Simulation summary

r²SCAN run on MoNi2Cu (space group P4/mmm, #123), (110) surface plane, 3.7 Å film finished: surface energy σ = 2.45 J/m2
HSE run on Ti3Ir2Zn3 (space group P-62m, #189) finished: DOS near EF (about ±0.2 eV) = 0.442 states/eV per atom
HSE03 run on LaY14Zr (space group P4/mmm, #123) finished: DOS near EF (about ±0.4 eV) = 1.460 states/eV per atom
GGA-PBEsol run on Co3CuS8 (space group R-3, #148), Co-site Al, 1 in 6 finished: DOS near EF (about ±0.4 eV) = 0.475 states/eV per atom, spin polarisation near the Fermi level = 20.26 %, total spin magnetic moment of the cell = 2.744 Bohr magnetons, maximum local spin moment = 0.750 Bohr magnetons
r²SCAN run on MgHg2Zn2Te5 (space group Imm2, #44) finished: electron band mass = 0.08 mₑ
HSE run on InAl3As2Sb2 (space group R3m), (11-20) surface, 8.5 Å film finished: theoretical Eg = 1.50 eV
HISS run on Ta2W (space group Cmcm, #63), (001) surface plane, 9.2 Å film (remark: doubtful: it includes the strain energy of another functional's geometry) finished: surface energy σ = 3.16 J/m2
r2SCAN+D3(BJ) run on WMo2S6 (space group Cm, #8), neutral S vacancy (site 2 of 4), 36-atom cell, from the pure elements finished: defect formation energy = 3.28 eV
PET-MAD-S 1.6 (machine-learned potential) run on Al2S2Se (space group I41md) finished: B0 = 32 GPa
TASK run on MgCd2SSe2 (space group Cmc21), (010) surface, 7.3 Å film finished: CBM depth below vacuum = 2.91 eV
rigid-ion Morse (force field) run on Mg4Zr3TiO12 (space group P-1, #2) (remark: doubtful: the cell and its end members may not have kept one structure) finished: mixing energy relative to MgTiO3 and MgZrO3 in the Pnma structure = 6.487 meV per atom
HSEsol run on Ge3SSeTe (space group Cm, #8), (010) surface plane, 5.9 Å film finished: ionization potential = 5.05 eV